Calculated properties

Calculations on Zr2Ni3Ir in R-3m with HSE06 (remark: doubtful: it includes the strain energy of another functional's geometry) yield a mixing enthalpy with respect to Fd-3m ZrNi2 and Fd-3m ZrIr2 of -98.79 meV atom⁻¹.